DFT results

SevenNet-l3i5 (machine-learned potential) predicts that GaAl$_4$Co$_4$Ge in No. 164 (2/2 superlattice) has an energy of formation of -0.5 eV per atom.
r²SCAN predicts that Ti$_2$ON in No. 189 (1/1 superlattice) has an energy of formation of -2.3 eV per atom.
MS0 predicts that Co$_3$PtZr$_2$Ge$_4$ in No. 115 (remark: doubtful: it includes the strain energy of another functional's geometry) has an energy of formation of -0.6 eV per atom.
LDA predicts that Ni$_6$PdCoGe$_4$ in No. 99 (1/1 superlattice) (remark: doubtful: it includes the strain energy of another functional's geometry) has an energy of formation of -0.3 eV per atom.
PET-MAD-S 1.6 (machine-learned potential) predicts that Sn$_4$Ca$_2$Se$_3$S$_3$ in No. 13 (2/2 superlattice) has an energy of formation of -1.0 eV per atom.
Experimentally, AuAl (phase not stated) has a formation enthalpy of -18.5 kcal/mol (298 K). LDA predicts that AuAl in P21/m (remark: doubtful: it includes the strain energy of another functional's geometry) has an energy of formation of -0.5 eV per atom.
r2SCAN+D3(BJ)-ATM predicts that La$_6$LuYO$_2$ in No. 51 (2/2 superlattice) has an energy of formation of -1.3 eV per atom.
GGA-PBEsol gives Pt2In3 in P-3m1 an energy of formation of -0.5 eV per atom.
r²SCAN gives GaAu$_3$Te$_2$Se$_2$ in No. 42 (1/1 superlattice) an energy of formation of -0.1 eV per atom.
r²SCAN predicts that PtIrSi$_2$ in No. 26 (1/1 superlattice) has an energy of formation of -0.8 eV per atom.
GGA-PBEsol predicts that IrFe$_3$ in No. 194 has an energy of formation of -0.1 eV per atom.
PET-MAD-S 1.6 (machine-learned potential) predicts that BiZnSrNa in No. 216 has an energy of formation of -0.5 eV per atom.